Relaxed structures from a DFT study of these cases:
- HfCl4 adsorbed on a full inhibitor layer of 1,2-ethanedithiol (bound by ethanedithiol → C2H5S2* + ½ H2; 6.1 per nm²) on bare Cu(111)
- the reaction [C2H4S2]H* + HfCl4 → [C2H4S2]HfCl3* + HCl at a full inhibitor layer of 1,2-ethanedithiol (bound by ethanedithiol → C2H5S2* + ½ H2; 6.1 per nm²) on bare Cu(111)
- HfCl4 adsorbed on a full inhibitor layer of 1,2-ethanedithiol (bound by ethanedithiol → C2H5S2* + ½ H2; 6.1 per nm²), less one molecule per cell, on bare Cu(111)
- the reaction [C2H4S2]H* + HfCl4 → [C2H4S2]HfCl3* + HCl at a full inhibitor layer of 1,2-ethanedithiol (bound by ethanedithiol → C2H5S2* + ½ H2; 6.1 per nm²), less one molecule per cell, on bare Cu(111)
- the reaction HfCl4 → HfCl3* + Cl* at a full inhibitor layer of 1,2-ethanedithiol (bound by ethanedithiol → C2H5S2* + ½ H2; 6.1 per nm²), less one molecule per cell, on bare Cu(111)

They can include metastable forms and reference structures, such as a clean host or a free molecule. Learned potentials proposed many of the starting structures, and made any amorphous part.

A slab (C16Cl4Cu108H40HfS16), relaxed in r2SCAN+rVV10 with the first 54 atoms held:
185
Lattice="13.0813 0 0 -6.5407 11.3288 0 0 0 27.5" pbc="T T F"
Cu 2.907 0 6
Cu 7.267 0 6
Cu 11.628 0 6
Cu 0.727 1.259 6
Cu 5.087 1.259 6
Cu 9.448 1.259 6
Cu -1.454 2.518 6
Cu 2.907 2.518 6
Cu 7.267 2.518 6
Cu 0.727 3.776 6
Cu 5.087 3.776 6
Cu 9.448 3.776 6
Cu -1.454 5.035 6
Cu 2.907 5.035 6
Cu 7.267 5.035 6
Cu -3.634 6.294 6
Cu 0.727 6.294 6
Cu 5.087 6.294 6
Cu -1.454 7.553 6
Cu 2.907 7.553 6
Cu 7.267 7.553 6
Cu -3.634 8.811 6
Cu 0.727 8.811 6
Cu 5.087 8.811 6
Cu -5.814 10.07 6
Cu -1.453 10.07 6
Cu 2.907 10.07 6
Cu 1.454 0 8.055
Cu 5.814 0 8.055
Cu 10.174 0 8.055
Cu -0.727 1.259 8.055
Cu 3.634 1.259 8.055
Cu 7.994 1.259 8.055
Cu 1.454 2.518 8.055
Cu 5.814 2.518 8.055
Cu 10.174 2.518 8.055
Cu -0.727 3.776 8.055
Cu 3.634 3.776 8.055
Cu 7.994 3.776 8.055
Cu -2.907 5.035 8.055
Cu 1.454 5.035 8.055
Cu 5.814 5.035 8.055
Cu -0.727 6.294 8.055
Cu 3.634 6.294 8.055
Cu 7.994 6.294 8.055
Cu -2.907 7.553 8.055
Cu 1.454 7.553 8.055
Cu 5.814 7.553 8.055
Cu -5.087 8.811 8.055
Cu -0.727 8.811 8.055
Cu 3.634 8.811 8.055
Cu -2.907 10.07 8.055
Cu 1.454 10.07 8.055
Cu 5.814 10.07 8.055
Cu 10.92 1.242 10.114
Cu 2.19 1.261 10.125
Cu 6.532 1.26 10.085
Cu -0.003 2.504 10.09
Cu 4.34 2.498 10.109
Cu 8.71 2.487 10.07
Cu 2.16 3.755 10.117
Cu 6.542 3.773 10.092
Cu 10.897 3.75 10.109
Cu 0.005 5.033 10.103
Cu 4.354 5.047 10.064
Cu 8.706 5.019 10.138
Cu -2.182 6.269 10.083
Cu 2.166 6.297 10.073
Cu 6.534 6.271 10.083
Cu -4.349 7.534 10.102
Cu -0.013 7.541 10.14
Cu -2.185 8.802 10.102
Cu 2.181 8.814 10.1
Cu 6.544 8.813 10.117
Cu 4.35 10.046 10.08
Cu -4.357 10.059 10.113
Cu -0.003 10.05 10.088
Cu -2.187 11.316 10.131
Cu 2.159 11.315 10.124
Cu 6.543 11.306 10.112
Cu 4.354 7.542 10.16
Cu 5.063 3.799 12.045
Cu 2.908 5.044 12.049
Cu 7.239 0.015 12.138
Cu 0.732 1.247 12.1
Cu 9.49 1.217 12.104
Cu 5.079 1.338 12.148
Cu 7.215 2.561 12.126
Cu 9.466 3.723 12.125
Cu -1.453 5.013 12.107
Cu -1.448 7.507 12.149
Cu 7.281 7.519 12.071
Cu -3.636 8.816 12.148
Cu 0.736 8.843 12.139
Cu -1.446 9.982 12.13
Cu 5.112 11.264 12.133
Cu 2.944 0.006 12.166
Cu 11.656 2.427 12.194
Cu 2.913 2.573 12.248
Cu 0.737 3.754 12.15
Cu 7.262 5.048 12.211
Cu 0.735 6.222 12.172
Cu 9.45 6.178 12.159
Cu 5.06 6.296 12.196
Cu 2.904 7.548 12.16
Cu 5.126 8.777 12.167
Cu 7.281 9.99 12.209
Cu 2.869 10.096 12.162
S 8.67 2.455 13.858
S -2.953 7.42 13.9
S 1.4 7.503 13.935
S -0.874 11.255 13.888
S -0.586 3.592 13.989
S 4.257 10.044 13.962
S -4.938 11.09 13.985
S 6.015 5.492 14.088
S 3.169 2.809 14.572
H 4.112 3.777 14.714
H 10.815 0.97 14.848
H 7.488 7.225 14.934
H 5.791 7.759 14.913
H 1.757 4.729 15.005
H 8.551 4.526 15.082
H -1.143 6.399 15.146
C 11.237 0.023 15.194
H 12.328 0.094 15.193
H 7.661 0.372 15.161
H 3.123 6.324 15.19
C 6.46 6.932 15.165
H -3.097 10.094 15.199
H 0.618 1.936 15.292
C 8.985 3.55 15.31
H 3.282 8.085 15.331
C 0.261 11.05 15.335
C 0.501 3.017 15.384
H 10.068 3.632 15.436
C 1.838 3.736 15.447
C -1.872 7.172 15.393
C 2.574 7.253 15.36
H 0.593 10.009 15.352
C -4.15 10.238 15.446
H -4.635 9.267 15.541
H -1.35 8.118 15.556
H 7.227 2.788 16.27
H -0.07 3.231 16.289
H 5.534 1.094 16.422
H -3.256 5.848 16.373
C 8.297 2.864 16.464
H 2.182 3.824 16.482
H 3.073 10.884 16.544
C 6.007 0.121 16.562
H 2.709 0.71 16.6
H 8.722 1.872 16.623
H 0.977 6.493 16.613
C 6.306 6.507 16.609
C -2.736 6.785 16.571
C 1.781 7.231 16.649
C 4.162 10.961 16.556
C -4.323 11.068 16.701
H 5.317 6.085 16.794
H -3.489 7.544 16.79
H 1.315 8.202 16.835
H -1.311 10.723 16.798
H 7.062 5.771 16.883
H 4.587 10.011 16.884
H -5.376 11.24 16.936
S 11.208 0.942 17.737
S 6.514 7.983 17.675
Cl 5.14 3.225 17.837
S 7.09 0.263 18.04
H 3.711 7.715 17.983
S 8.429 3.752 18.052
S -1.754 6.461 18.068
S 2.788 6.736 18.081
S -3.526 10.281 18.146
H -4.333 9.199 18.176
H -1.435 7.744 18.318
H 9.589 3.184 18.442
H 10.559 0.465 18.815
H 6.516 7.334 18.854
H -0.107 10.746 18.855
Hf 6.5 2.533 19.711
Cl 8.421 1.521 20.702
Cl 4.865 1.27 20.78
Cl 6.475 4.564 20.855

A slab (C16Cu108H40S16), relaxed in r2SCAN+rVV10 with the first 54 atoms held:
180
Lattice="13.0813 0 0 -6.5407 11.3288 0 0 0 25" pbc="T T F"
Cu 2.907 0 6
Cu 7.267 0 6
Cu 11.628 0 6
Cu 0.727 1.259 6
Cu 5.087 1.259 6
Cu 9.448 1.259 6
Cu -1.454 2.518 6
Cu 2.907 2.518 6
Cu 7.267 2.518 6
Cu 0.727 3.776 6
Cu 5.087 3.776 6
Cu 9.448 3.776 6
Cu -1.454 5.035 6
Cu 2.907 5.035 6
Cu 7.267 5.035 6
Cu -3.634 6.294 6
Cu 0.727 6.294 6
Cu 5.087 6.294 6
Cu -1.454 7.553 6
Cu 2.907 7.553 6
Cu 7.267 7.553 6
Cu -3.634 8.811 6
Cu 0.727 8.811 6
Cu 5.087 8.811 6
Cu -5.814 10.07 6
Cu -1.453 10.07 6
Cu 2.907 10.07 6
Cu 1.454 0 8.056
Cu 5.814 0 8.056
Cu 10.174 0 8.056
Cu -0.727 1.259 8.056
Cu 3.634 1.259 8.056
Cu 7.994 1.259 8.056
Cu 1.454 2.518 8.056
Cu 5.814 2.518 8.056
Cu 10.174 2.518 8.056
Cu -0.727 3.776 8.056
Cu 3.634 3.776 8.056
Cu 7.994 3.776 8.056
Cu -2.907 5.035 8.056
Cu 1.454 5.035 8.056
Cu 5.814 5.035 8.056
Cu -0.727 6.294 8.056
Cu 3.634 6.294 8.056
Cu 7.994 6.294 8.056
Cu -2.907 7.553 8.056
Cu 1.454 7.553 8.056
Cu 5.814 7.553 8.056
Cu -5.087 8.811 8.056
Cu -0.727 8.811 8.056
Cu 3.634 8.811 8.056
Cu -2.907 10.07 8.056
Cu 1.454 10.07 8.056
Cu 5.814 10.07 8.056
Cu 10.911 1.241 10.12
Cu 2.186 1.261 10.121
Cu 6.533 1.26 10.09
Cu -0.008 2.502 10.09
Cu 4.339 2.494 10.111
Cu 8.709 2.487 10.082
Cu 10.891 3.75 10.119
Cu 2.16 3.753 10.117
Cu 6.542 3.771 10.095
Cu 0.001 5.03 10.1
Cu 4.355 5.045 10.064
Cu 8.706 5.013 10.142
Cu -2.18 6.268 10.084
Cu 2.164 6.296 10.069
Cu 6.537 6.268 10.084
Cu -4.345 7.534 10.102
Cu -0.015 7.541 10.143
Cu -2.183 8.808 10.111
Cu 2.178 8.814 10.099
Cu 6.545 8.811 10.114
Cu 4.349 10.043 10.079
Cu -4.355 10.056 10.115
Cu -0.004 10.052 10.096
Cu -2.185 11.315 10.135
Cu 2.159 11.319 10.13
Cu 6.54 11.307 10.11
Cu 4.359 7.539 10.155
Cu 5.064 3.796 12.046
Cu 2.909 5.045 12.045
Cu 7.24 0.017 12.148
Cu 9.477 1.229 12.135
Cu 0.73 1.252 12.102
Cu 7.212 2.564 12.139
Cu 0.739 3.753 12.143
Cu -1.454 5.013 12.117
Cu 2.914 7.547 12.145
Cu 7.284 7.52 12.066
Cu 0.732 8.835 12.143
Cu 5.105 11.266 12.127
Cu 2.944 0.01 12.159
Cu 5.081 1.33 12.155
Cu 11.65 2.425 12.192
Cu 2.919 2.572 12.248
Cu 9.457 3.717 12.155
Cu 7.266 5.047 12.217
Cu 0.73 6.221 12.165
Cu 9.456 6.174 12.151
Cu 5.068 6.29 12.197
Cu -1.456 7.51 12.154
Cu -3.629 8.82 12.165
Cu 5.13 8.774 12.166
Cu -1.443 9.997 12.158
Cu 7.278 9.989 12.194
Cu 2.865 10.098 12.157
S 8.629 2.447 13.913
S -3.004 7.45 13.91
S 1.453 7.469 13.927
S 4.255 10.034 13.949
S -0.832 11.25 13.93
S -0.601 3.606 13.974
S -4.973 11.133 13.955
S 6.021 5.49 14.1
S 3.169 2.823 14.581
H 4.107 3.801 14.686
H 10.766 0.961 14.838
H 7.425 7.329 14.83
H 1.751 4.752 14.92
H 5.699 7.724 14.966
H 12.322 0.14 15.118
H 7.778 0.234 15.149
H 8.741 4.57 15.077
H 3.224 6.297 15.128
C 6.449 6.951 15.148
C 11.235 0.03 15.162
H -1.031 6.783 15.158
H 0.672 9.873 15.227
H -3.102 10.278 15.223
H 0.61 1.976 15.289
C 9.045 3.555 15.341
C 2.643 7.199 15.331
H 3.32 8.057 15.327
C 0.369 10.92 15.312
C 0.494 3.058 15.37
C 1.83 3.781 15.41
C -1.85 7.471 15.369
H -1.453 8.487 15.429
C -4.169 10.344 15.438
H 10.131 3.517 15.456
H -4.587 9.341 15.527
H -0.075 3.278 16.276
H 2.164 3.921 16.441
H 7.244 3.159 16.454
H -2.96 6.041 16.549
C 4.218 10.942 16.535
H 2.51 0.85 16.562
C 8.324 3.038 16.568
H 1.108 6.325 16.587
C 6.469 6.518 16.598
C -2.624 7.078 16.608
C 1.858 7.118 16.618
H 3.131 10.865 16.571
C -0.328 11.224 16.62
H 5.907 0.944 16.656
H 8.538 1.981 16.735
H -3.509 7.702 16.747
H -1.23 10.623 16.75
C -4.44 11.173 16.675
H 7.329 5.881 16.808
H 1.314 8.047 16.795
H 4.656 9.985 16.826
H 5.547 5.993 16.858
H -5.509 11.259 16.885
S 6.587 8.022 17.637
S 11.274 0.896 17.737
H 3.815 7.693 17.879
H 10.032 3.503 18.14
S 8.769 3.961 18.074
S 2.9 6.717 18.055
S -1.607 7.168 18.116
H 0.749 9.65 18.072
S 0.732 10.995 18.087
H -1.669 8.509 18.245
H -4.356 9.371 18.218
S -3.61 10.492 18.15
H 10.297 0.67 18.633
H 6.779 7.401 18.814

A slab (C16Cu108H40S16), relaxed in r2SCAN+rVV10 with the first 54 atoms held:
180
Lattice="13.0813 0 0 -6.5407 11.3288 0 0 0 25" pbc="T T F"
Cu 2.907 0 6
Cu 7.267 0 6
Cu 11.628 0 6
Cu 0.727 1.259 6
Cu 5.087 1.259 6
Cu 9.448 1.259 6
Cu -1.454 2.518 6
Cu 2.907 2.518 6
Cu 7.267 2.518 6
Cu 0.727 3.776 6
Cu 5.087 3.776 6
Cu 9.448 3.776 6
Cu -1.454 5.035 6
Cu 2.907 5.035 6
Cu 7.267 5.035 6
Cu -3.634 6.294 6
Cu 0.727 6.294 6
Cu 5.087 6.294 6
Cu -1.454 7.553 6
Cu 2.907 7.553 6
Cu 7.267 7.553 6
Cu -3.634 8.811 6
Cu 0.727 8.811 6
Cu 5.087 8.811 6
Cu -5.814 10.07 6
Cu -1.453 10.07 6
Cu 2.907 10.07 6
Cu 1.454 0 8.056
Cu 5.814 0 8.056
Cu 10.174 0 8.056
Cu -0.727 1.259 8.056
Cu 3.634 1.259 8.056
Cu 7.994 1.259 8.056
Cu 1.454 2.518 8.056
Cu 5.814 2.518 8.056
Cu 10.174 2.518 8.056
Cu -0.727 3.776 8.056
Cu 3.634 3.776 8.056
Cu 7.994 3.776 8.056
Cu -2.907 5.035 8.056
Cu 1.454 5.035 8.056
Cu 5.814 5.035 8.056
Cu -0.727 6.294 8.056
Cu 3.634 6.294 8.056
Cu 7.994 6.294 8.056
Cu -2.907 7.553 8.056
Cu 1.454 7.553 8.056
Cu 5.814 7.553 8.056
Cu -5.087 8.811 8.056
Cu -0.727 8.811 8.056
Cu 3.634 8.811 8.056
Cu -2.907 10.07 8.056
Cu 1.454 10.07 8.056
Cu 5.814 10.07 8.056
Cu 10.91 1.238 10.114
Cu 2.186 1.259 10.125
Cu 6.534 1.264 10.09
Cu -0.006 2.5 10.086
Cu 4.341 2.494 10.107
Cu 8.71 2.49 10.082
Cu 2.158 3.752 10.114
Cu 6.546 3.768 10.099
Cu 10.892 3.752 10.121
Cu -0.002 5.031 10.101
Cu 4.356 5.044 10.063
Cu -2.181 6.268 10.093
Cu 2.164 6.296 10.072
Cu 6.535 6.267 10.087
Cu -4.348 7.53 10.101
Cu -0.014 7.541 10.137
Cu -2.182 8.805 10.107
Cu 2.181 8.813 10.1
Cu 6.542 8.809 10.116
Cu 4.347 10.042 10.078
Cu -4.357 10.057 10.107
Cu -0.006 10.055 10.091
Cu -2.187 11.318 10.128
Cu 2.155 11.315 10.134
Cu 6.54 11.305 10.11
Cu 8.708 5.017 10.151
Cu 4.354 7.538 10.161
Cu 5.068 3.795 12.043
Cu 2.908 5.04 12.041
Cu 0.728 1.245 12.108
Cu 9.476 1.225 12.122
Cu 5.088 1.335 12.149
Cu 0.732 3.745 12.139
Cu -1.453 5.011 12.13
Cu 7.28 7.519 12.07
Cu -3.637 8.812 12.139
Cu 0.735 8.857 12.126
Cu -1.448 9.995 12.146
Cu 5.102 11.259 12.124
Cu 2.948 0.001 12.158
Cu 7.233 0.021 12.154
Cu 11.649 2.417 12.175
Cu 2.918 2.566 12.238
Cu 7.228 2.558 12.157
Cu 9.465 3.722 12.16
Cu 7.257 5.047 12.217
Cu 0.735 6.214 12.161
Cu 9.447 6.185 12.175
Cu 5.053 6.293 12.2
Cu -1.442 7.514 12.155
Cu 2.9 7.546 12.163
Cu 5.122 8.778 12.168
Cu 7.28 9.99 12.197
Cu 2.873 10.105 12.172
S 8.653 2.484 13.926
S -2.923 7.408 13.916
S 1.362 7.518 13.91
S -0.932 11.268 13.923
S -0.61 3.597 13.983
S 4.257 9.962 13.982
S -4.952 11.118 13.958
S 6.026 5.519 14.1
H 11.377 0.933 14.597
S 3.191 2.8 14.562
H 4.165 3.744 14.656
H 6.163 7.869 14.658
H 1.818 4.775 14.752
H 8.475 4.637 15.015
H -1.359 6.026 15.131
C 6.541 6.964 15.143
H 0.768 9.99 15.078
C 4.826 11.307 15.13
H 7.591 0.417 15.183
H 3.093 6.4 15.186
H 7.632 7.005 15.162
H -3.181 10.04 15.201
C 1.889 3.85 15.326
C 0.301 10.958 15.273
H 0.619 2.073 15.414
C 0.538 3.162 15.385
C 8.809 3.655 15.354
C -1.861 6.964 15.377
C 2.455 7.261 15.39
C -4.223 10.256 15.44
H 5.853 11.065 15.409
H -1.112 7.754 15.464
H 3.085 8.15 15.469
H 9.872 3.705 15.608
H -4.769 9.319 15.563
H 9.435 0.318 15.997
H 6.9 3.178 16.211
C 10.438 0.041 16.317
H 0.011 3.497 16.28
H 2.247 4.076 16.334
H 2.761 0.73 16.535
C 7.955 3.132 16.489
H -3.535 6.137 16.47
H 0.852 6.272 16.458
H 4.892 6.548 16.486
C 5.951 6.805 16.527
C -2.718 6.845 16.617
C 1.581 7.071 16.609
H 5.656 9.153 16.596
H -1.219 10.251 16.636
C -0.415 10.99 16.606
H 8.201 2.094 16.719
C -4.343 11.133 16.667
H 5.671 0.637 16.794
H 11.102 2.277 16.757
H 1.027 7.987 16.825
H 3.82 10.412 16.836
H 1.16 0.071 16.883
H -3.148 7.806 16.905
H 6.464 6.026 17.093
S 6.141 8.317 17.531
S 11.036 1.214 17.58
S 8.114 4.108 18.017
S -1.796 6.153 18.028
S 0.654 10.536 18.012
H 7.93 0.332 18.062
S 2.509 6.568 18.089
S -3.623 10.332 18.14
H -0.983 7.204 18.235
H 3.301 7.654 18.171
H -4.574 9.384 18.253
H 9.338 3.665 18.352

A slab (C16Cl4Cu108H40HfS16), relaxed in r2SCAN+rVV10 with the first 54 atoms held:
185
Lattice="13.0813 0 0 -6.5407 11.3288 0 0 0 27.5" pbc="T T F"
Cu 2.907 0 6
Cu 7.267 0 6
Cu 11.628 0 6
Cu 0.727 1.259 6
Cu 5.087 1.259 6
Cu 9.448 1.259 6
Cu -1.454 2.518 6
Cu 2.907 2.518 6
Cu 7.267 2.518 6
Cu 0.727 3.776 6
Cu 5.087 3.776 6
Cu 9.448 3.776 6
Cu -1.454 5.035 6
Cu 2.907 5.035 6
Cu 7.267 5.035 6
Cu -3.634 6.294 6
Cu 0.727 6.294 6
Cu 5.087 6.294 6
Cu -1.454 7.553 6
Cu 2.907 7.553 6
Cu 7.267 7.553 6
Cu -3.634 8.811 6
Cu 0.727 8.811 6
Cu 5.087 8.811 6
Cu -5.814 10.07 6
Cu -1.453 10.07 6
Cu 2.907 10.07 6
Cu 1.454 0 8.055
Cu 5.814 0 8.055
Cu 10.174 0 8.055
Cu -0.727 1.259 8.055
Cu 3.634 1.259 8.055
Cu 7.994 1.259 8.055
Cu 1.454 2.518 8.055
Cu 5.814 2.518 8.055
Cu 10.174 2.518 8.055
Cu -0.727 3.776 8.055
Cu 3.634 3.776 8.055
Cu 7.994 3.776 8.055
Cu -2.907 5.035 8.055
Cu 1.454 5.035 8.055
Cu 5.814 5.035 8.055
Cu -0.727 6.294 8.055
Cu 3.634 6.294 8.055
Cu 7.994 6.294 8.055
Cu -2.907 7.553 8.055
Cu 1.454 7.553 8.055
Cu 5.814 7.553 8.055
Cu -5.087 8.811 8.055
Cu -0.727 8.811 8.055
Cu 3.634 8.811 8.055
Cu -2.907 10.07 8.055
Cu 1.454 10.07 8.055
Cu 5.814 10.07 8.055
Cu 8.707 0 10.148
Cu 2.191 1.255 10.125
Cu 6.544 1.266 10.094
Cu 10.913 1.26 10.137
Cu -0.011 2.502 10.078
Cu 4.346 2.492 10.102
Cu 8.722 2.503 10.087
Cu 2.165 3.754 10.094
Cu 6.551 3.766 10.096
Cu 10.896 3.781 10.139
Cu -0.031 5.024 10.092
Cu 4.359 5.045 10.065
Cu -2.178 6.253 10.107
Cu 2.156 6.291 10.066
Cu 6.528 6.263 10.089
Cu -0.017 7.535 10.132
Cu 8.719 7.521 10.071
Cu -2.166 8.786 10.116
Cu 2.185 8.818 10.106
Cu 6.535 8.809 10.108
Cu -4.362 10.061 10.089
Cu 0.004 10.056 10.094
Cu 4.349 10.052 10.085
Cu -2.182 11.311 10.131
Cu 6.54 11.302 10.115
Cu 8.712 5.021 10.154
Cu 4.358 7.537 10.166
Cu 5.076 3.788 12.038
Cu 2.921 5.03 12.036
Cu 0.721 1.253 12.094
Cu 5.096 1.323 12.14
Cu 0.765 3.748 12.072
Cu 9.438 3.744 12.146
Cu 0.721 6.189 12.098
Cu 9.411 6.268 12.147
Cu 2.904 7.526 12.146
Cu 7.263 7.526 12.064
Cu -3.639 8.76 12.065
Cu 0.732 8.824 12.137
Cu 5.101 11.283 12.133
Cu 7.225 0.001 12.154
Cu 9.487 1.264 12.158
Cu -1.427 2.505 12.179
Cu 2.933 2.55 12.218
Cu 7.236 2.554 12.162
Cu 7.252 5.05 12.223
Cu 5.061 6.289 12.232
Cu -1.445 7.474 12.178
Cu 5.102 8.783 12.18
Cu -1.452 9.969 12.16
Cu 7.279 9.958 12.186
Cu 2.869 10.112 12.186
Cu -3.601 11.29 12.158
S -0.517 3.793 13.885
S 1.42 7.462 13.936
S -5.069 11.219 13.921
S -1.074 11.307 13.949
S 8.618 2.401 13.987
S -2.479 6.587 14.023
S 4.247 10.049 14.026
S 5.981 5.362 14.127
S 3.201 2.731 14.545
Cu -0.322 6.065 14.458
H 11.175 1.071 14.624
H 6.534 7.652 14.626
H 4.139 3.707 14.678
H 8.851 4.66 14.84
H -4.119 8.102 14.833
H -2.538 8.87 14.751
H 1.845 4.68 14.942
H 7.625 0.213 15.046
H 0.564 1.961 14.971
C 11.279 0.117 15.147
C -3.064 7.97 15.073
C 0.487 3.021 15.207
C 6.635 6.722 15.195
H 3.485 7.75 15.162
C 9.074 3.679 15.253
C 0.127 11.115 15.349
H 10.154 3.608 15.412
C 1.852 3.677 15.367
H 7.693 6.526 15.378
C 2.49 7.412 15.449
H 5.793 11.289 15.374
H 0.217 10.044 15.49
H -3.316 10.712 15.486
C -4.402 10.747 15.59
H 2.507 6.382 15.803
H -4.793 9.752 15.803
H 9.387 0.34 16.099
H -0.086 3.147 16.126
H 5.676 9.123 16.213
H 7.225 3.579 16.337
H 0.74 8.293 16.265
H 2.154 9.36 16.309
C 10.41 0.084 16.383
H 2.116 3.753 16.424
H 4.814 6.624 16.367
C 1.811 8.335 16.429
H 6.224 1.569 16.485
C 8.293 3.435 16.524
C 5.878 6.803 16.507
C 6.103 0.489 16.564
H 2.23 1.332 16.591
C -2.877 7.706 16.572
H 5.037 0.288 16.687
C 1.74 0.368 16.698
H 0.663 0.527 16.742
Cl -0.147 5.851 16.761
H -2.547 6.692 16.782
H 3.869 10.424 16.844
H 8.444 2.423 16.907
H -3.783 7.92 17.144
H 6.252 6.077 17.231
S -1.563 8.816 17.21
S 6.104 8.439 17.296
H -2.427 9.824 17.579
S 10.877 1.305 17.663
S 8.709 4.634 17.829
H 8.127 0.031 17.909
H 10.034 4.393 17.851
S 6.814 0.018 18.212
S 1.97 7.859 18.186
H 11.82 0.558 18.265
S -4.275 10.973 18.303
H 2.887 8.776 18.553
H 2.987 0.686 18.746
Hf -0.243 8.828 19.549
Cl -0.708 6.696 20.279
Cl -1.999 10.013 20.533
Cl 1.463 9.636 20.939

A slab (C16Cu108H40S16), relaxed in r2SCAN+rVV10 with the first 54 atoms held:
180
Lattice="13.0813 0 0 -6.5407 11.3288 0 0 0 25" pbc="T T F"
Cu 2.907 0 6
Cu 7.267 0 6
Cu 11.628 0 6
Cu 0.727 1.259 6
Cu 5.087 1.259 6
Cu 9.448 1.259 6
Cu -1.454 2.518 6
Cu 2.907 2.518 6
Cu 7.267 2.518 6
Cu 0.727 3.776 6
Cu 5.087 3.776 6
Cu 9.448 3.776 6
Cu -1.454 5.035 6
Cu 2.907 5.035 6
Cu 7.267 5.035 6
Cu -3.634 6.294 6
Cu 0.727 6.294 6
Cu 5.087 6.294 6
Cu -1.454 7.553 6
Cu 2.907 7.553 6
Cu 7.267 7.553 6
Cu -3.634 8.811 6
Cu 0.727 8.811 6
Cu 5.087 8.811 6
Cu -5.814 10.07 6
Cu -1.453 10.07 6
Cu 2.907 10.07 6
Cu 1.454 0 8.056
Cu 5.814 0 8.056
Cu 10.174 0 8.056
Cu -0.727 1.259 8.056
Cu 3.634 1.259 8.056
Cu 7.994 1.259 8.056
Cu 1.454 2.518 8.056
Cu 5.814 2.518 8.056
Cu 10.174 2.518 8.056
Cu -0.727 3.776 8.056
Cu 3.634 3.776 8.056
Cu 7.994 3.776 8.056
Cu -2.907 5.035 8.056
Cu 1.454 5.035 8.056
Cu 5.814 5.035 8.056
Cu -0.727 6.294 8.056
Cu 3.634 6.294 8.056
Cu 7.994 6.294 8.056
Cu -2.907 7.553 8.056
Cu 1.454 7.553 8.056
Cu 5.814 7.553 8.056
Cu -5.087 8.811 8.056
Cu -0.727 8.811 8.056
Cu 3.634 8.811 8.056
Cu -2.907 10.07 8.056
Cu 1.454 10.07 8.056
Cu 5.814 10.07 8.056
Cu 10.911 1.238 10.116
Cu 2.188 1.262 10.125
Cu 6.534 1.261 10.083
Cu -0.004 2.499 10.086
Cu 4.34 2.501 10.102
Cu 8.711 2.488 10.077
Cu 2.161 3.756 10.112
Cu 6.545 3.769 10.09
Cu 10.894 3.752 10.124
Cu -0.007 5.033 10.103
Cu 4.36 5.051 10.068
Cu -2.182 6.271 10.095
Cu 2.165 6.296 10.071
Cu 6.531 6.269 10.088
Cu -0.01 7.544 10.134
Cu 8.729 7.526 10.098
Cu -2.182 8.801 10.11
Cu 2.18 8.815 10.104
Cu 6.54 8.81 10.119
Cu 4.35 10.042 10.081
Cu -4.36 10.059 10.103
Cu -0.005 10.052 10.094
Cu -2.189 11.317 10.127
Cu 2.162 11.317 10.133
Cu 6.544 11.307 10.115
Cu 8.708 5.015 10.15
Cu 4.35 7.541 10.172
Cu 5.069 3.801 12.041
Cu 2.921 5.045 12.044
Cu 7.24 0.019 12.14
Cu 9.484 1.237 12.134
Cu 0.737 1.251 12.113
Cu 5.076 1.34 12.131
Cu 7.223 2.563 12.133
Cu 0.746 3.752 12.127
Cu -1.466 5.013 12.14
Cu 7.276 7.516 12.073
Cu -3.646 8.79 12.122
Cu 0.74 8.859 12.142
Cu -1.466 9.99 12.145
Cu 5.111 11.264 12.127
Cu 11.653 2.418 12.174
Cu 2.923 2.572 12.242
Cu 9.449 3.706 12.154
Cu 7.258 5.036 12.2
Cu 0.746 6.209 12.153
Cu 9.435 6.191 12.182
Cu 5.057 6.313 12.232
Cu -1.42 7.513 12.153
Cu 2.884 7.546 12.176
Cu 5.119 8.776 12.183
Cu 7.28 9.976 12.202
Cu 2.879 10.101 12.17
Cu -3.605 11.322 12.16
S 8.565 2.31 13.942
S -0.586 3.59 13.949
S -2.795 7.313 13.933
S 1.253 7.514 13.939
S -0.861 11.263 13.884
S 4.269 10.049 13.975
S -4.986 11.133 13.962
S 6.084 5.506 14.093
S 3.166 2.811 14.576
H 7.263 7.593 14.586
H 4.145 3.745 14.685
H 10.754 1 14.777
H 8.922 4.555 14.806
H 1.808 4.796 14.831
C 11.225 0.088 15.149
H 12.31 0.205 15.122
H 1.242 11.223 15.09
C 9.033 3.556 15.23
H -0.91 6.495 15.215
H 3.12 6.542 15.165
C 6.891 6.761 15.191
H -3.044 10.461 15.232
H 0.283 9.743 15.343
C 0.246 10.834 15.31
H 0.592 2.075 15.421
C 0.509 3.163 15.389
C 1.865 3.848 15.367
C -1.968 6.612 15.446
C 2.443 7.377 15.357
H 3.022 8.303 15.351
C -4.113 10.419 15.445
H 10.082 3.379 15.479
H -4.428 9.379 15.525
H -2.412 5.636 15.64
H 7.746 6.271 15.664
H 5.143 7.874 15.726
H 7.09 3.559 16.156
C 5.881 7.232 16.21
H -0.05 3.491 16.268
C 8.127 3.341 16.421
H 2.214 4.028 16.388
H -1.738 8.532 16.411
H 6.199 1.198 16.501
H 3.108 10.888 16.538
C 4.185 11.065 16.533
C 6.207 0.11 16.569
H 2.357 0.923 16.575
H 1.013 6.341 16.614
C 1.663 7.216 16.642
C -2.21 7.564 16.593
H 5.347 6.404 16.677
H -3.277 7.747 16.733
H -1.358 11.112 16.749
C -4.48 11.207 16.684
H 8.192 2.311 16.776
H 1.026 8.085 16.819
H 4.696 10.182 16.924
H -5.552 11.174 16.887
S 6.604 8.264 17.529
S 11.102 1.158 17.626
S 8.53 4.435 17.823
H 3.433 8.087 17.993
S 2.73 6.944 18.091
S 0.647 11.018 18.051
H 9.609 3.741 18.228
S -1.509 6.96 18.163
H 7.173 7.263 18.225
H -4.127 9.409 18.2
S -3.575 10.634 18.159
H -2.403 5.969 18.325
H -0.006 9.883 18.359
H 10.579 0.638 18.75
